1. amorphous Ti45Si30C25, melt-quenched: PBEsol (remark: some light atoms bonded to each other; a learned potential made the glass) C-to-closest-C separation (typ.) 2.80 Å, C-to-closest-Si separation (typ.) 1.99 Å, C-to-closest-Ti separation (typ.) 2.06 Å, Si-to-closest-Si separation (typ.) 2.45 Å, Si-to-closest-Ti separation (typ.) 2.54 Å, Ti-to-closest-Ti separation (typ.) 2.83 Å
2. amorphous Ta60C15N25, melt-quenched: PBEsol (remark: a learned potential made the glass) C-to-closest-C separation (typ.) 3.09 Å, C-to-closest-N separation (typ.) 2.87 Å, C-to-closest-Ta separation (typ.) 2.12 Å, N-to-closest-N separation (typ.) 2.72 Å, N-to-closest-Ta separation (typ.) 2.06 Å, Ta-to-closest-Ta separation (typ.) 2.80 Å
3. a-Ta$_{36}$Al$_{54}$C$_{10}$, melt-quench model: PBEsol (remark: a learned potential made the glass) C-to-closest-C separation (typ.) 3.14 Å, C-to-closest-Ta separation (typ.) 2.11 Å, C-to-closest-Al separation (typ.) 2.12 Å, Ta-to-closest-Ta separation (typ.) 2.86 Å, Ta-to-closest-Al separation (typ.) 2.70 Å, Al-to-closest-Al separation (typ.) 2.61 Å
4. CoSi$_2$ (space group Fm$\bar{3}$m, #225), random distribution of interstitial carbon, 2.9 per 100 lattice sites, begun near sites of Co, with those atoms pushed between the sites instead: PBEsol typical d$_{NN}$(C–C) 5.19 Å, typical d$_{NN}$(C→Co) 3.19 Å, typical d$_{NN}$(C→Si) 1.95 Å, typical d$_{NN}$(Co–Co) 3.63 Å, typical d$_{NN}$(Co→Si) 2.24 Å, typical d$_{NN}$(Si–Si) 2.58 Å
5. a-Ti$_{54}$Al$_{36}$C$_{10}$, melt-quench model: PBEsol (remark: some light atoms bonded to each other; a learned potential made the glass) C-to-closest-C separation (typ.) 3.11 Å, C-to-closest-Al separation (typ.) 2.85 Å, C-to-closest-Ti separation (typ.) 2.07 Å, Al-to-closest-Al separation (typ.) 2.63 Å, Al-to-closest-Ti separation (typ.) 2.65 Å, Ti-to-closest-Ti separation (typ.) 2.73 Å